Computed values

ZrMnCoSn (space group F-43m) | BEEF-vdW | theoretical bandgap energy: 0.00 eV
Ba2PtCu (space group R3m, #160), -2.25% biaxial strain in (0001), no Poisson relaxation | optB88-vdW | theoretical bandgap energy: 0.00 eV